DFT results

We ran HSE06-D3(BJ)//r²SCAN+rVV10 on the reaction Si-H* + HfCp(NMe2)3 → Si-NMe2* + HfH(C5H5)(NMe2)2 (HfCp(NMe2)3 = (cyclopentadienyl)tris(dimethylamido)hafnium) on (101) face of α-cristobalite (SiO<sub>2</sub>) bearing 4.9 silicon–hydrogen bonds per square nanometer (1.63 nm² supercell) (remark: not checked against measurements) and found that its reaction energy to the adsorbed products, relative to the separated reactants is -0.18 eV, its energy of the separated products relative to the separated reactants is 0.00 eV and its by-product desorption energy is 0.19 eV.
We ran transition-state theory on rev-vdW-DF2//r²SCAN+rVV10 on the reaction MoOCl4 → MoOCl3* + Cl* at a full inhibitor layer of aniline (bound by aniline → C6H6N* + ½ H2; 2.7 per nm²), less one molecule per cell, on pristine W(110) (surface cell area 1.48 nm², p = 10 Pa) (remark: not checked against measurements; from a constrained structure, not a true saddle; with estimated vibrations) and found that its log10(k<sub>rev</sub>/s⁻¹) at 400 °C is 9.5.
We ran transition-state theory on r²SCAN+rVV10 on the reaction RuO4 → RuO4* (between the inhibitors) at a full inhibitor layer of 1-hexyne (bound by BuCCH → C6H9* + ½ H2; 6.3 per nm²), less one molecule per cell, on pristine Ru(0001) (surface cell area 1.57 nm², p = 10 Pa) (remark: not checked against measurements; from a constrained structure, not a true saddle; the adsorbed precursor is ionized, so this holds only at about one per cell; the top may be a constrained point on the way into the layer; with estimated vibrations) and found that its log10(ν / s⁻¹) of the reaction out of the adsorbed state at 250 °C is 12.1 and its decadic logarithm of the rate coefficient in s⁻¹ for reaction out of the adsorbed state at 250 °C is 9.9.
When bis(ethylcyclopentadienyl)ruthenium adsorbed on a full inhibitor layer of 1,2-ethanedithiol (bound by ethanedithiol → C2H5S2* + ½ H2; 3.4 per nm²), less one molecule per cell, on clean TiN(100) surface (1.78 nm² supercell) is calculated with transition-state theory on rev-vdW-DF2//r²SCAN+rVV10 (remark: not checked against measurements; the reference layer relaxed to a lower form; with estimated vibrations), the Arrhenius desorption activation energy of the intact molecule at 250 °C is 0.92 eV, the log10(k<sub>des</sub>/s⁻¹) for molecular desorption at 150 °C is 7.2, the log10(k<sub>des</sub>/s⁻¹) for molecular desorption at 250 °C is 9.4 and the log10(k<sub>des</sub>/s⁻¹) for molecular desorption at 350 °C is 10.8.